DFT results

## Mg6TiO8 (magnesium titanium oxide) (space group Fm-3m, cubic), ε = +2% along [001], all other strain components zero
PBEsol results
remark: doubtful
mean electron mass: 2.81 electron masses

## scheelite SrWO4 (space group I41/a), +4.5% shear strain between [001] and [100]
r2SCAN results
mean distance to the nearest neighbour: 1.918 Å
shortest distance from Sr to its first shell of neighbours: 2.533 Å
longest distance from Sr to its first shell of neighbours: 2.661 Å

## Co2C (cobalt carbide) (space group P-31m, trigonal)
r2SCAN results
energy of formation: 0.25 eV per atom
measured: Co2C (Pnnm): formation enthalpy = 16.7 kJ/mol (298 K)

## Sr2NiWO6 (strontium nickel tungsten oxide) (space group I4/m, tetragonal), ε_[001] = +2%, uniaxial
LDA+U results
net moment: 0.20 μB per atom

## Fe3CuSi4 (space group R3)
rMS-RPBEl results
net moment: 0.15 μB per atom

## KDyTe2 (potassium dysprosium telluride) (space group R-3m, rhombohedral)
r2SCAN results
volume: 35.9 Å³ per atom

## CaAs (calcium arsenide) (space group P63/mmc, hexagonal), starting prototype: wurtzite
r²SCAN+D3(BJ) results
remark: doubtful: it includes the strain energy of another functional's geometry
energy relative to the P-62m structure: 581.0 meV/atom

## LiLa2AgO2Te2 (space group P-4m2)
MACE-MPA-0 (machine-learned potential) results
remark: without LO-TO splitting
top optical phonon: 425 cm⁻¹

## HfAuGeSi (space group P4/nmm, tetragonal), lattice fixed to that of HfCuGeSi
LDA results
density of states within about 0.2 eV of the Fermi level: 0.379 states/eV per atom

## BeAg2F4 (beryllium silver fluoride) (space group I-42m, tetragonal)
PBEsol results
onset of strong absorption (10 per μm): 4.259 eV
reflectance at 589 nm: 7.928 %
refractive index at 589 nm: 1.783
extinction coefficient at 589 nm: 0.026
refractive index at 193 nm: 1.625
extinction coefficient at 193 nm: 0.647

## C4H6Cl10Si4 (space group P-1), at 4 GPa
rVV10 results
hole mass (harmonic mean over directions): 1.556 m_e

## In2CN2O2 (space group P63/mmc, hexagonal)
PBEsol results
remark: doubtful
hole mass (harmonic mean over directions): 1.316 m_e

## LaLuO3 (lanthanum lutetium oxide) (space group P3m1, trigonal), ε_[11-20] = -0.75%, uniaxial
PBEsol results
energy relative to the unstrained cell: 0.059 meV/atom
uniaxial stress, positive in tension: -0.158 GPa

## Ta-Mn-Pd compound TaMnPd6 (space group P4/mmm, tetragonal)
PBEsol results
remark: without LO-TO splitting
top optical phonon: 221 cm⁻¹

## SiH4 (space group C2/c, monoclinic), P = 6 GPa
rev-vdW-DF2 results
remark: doubtful: two programs disagree under rev-vdW-DF2
volume: 8.3 Å³ per atom

## Fe-Al-Sn compound Fe14AlSn (space group Cmmm, orthorhombic)
PBEsol results
density: 8.317 g/cm³
mean distance to the nearest neighbour: 2.426 Å
lattice constant a: 5.813 Å
lattice constant b: 7.990 Å
lattice constant c: 7.974 Å
mean distance from the Sn site to its 8 nearest neighbours: 2.519 Å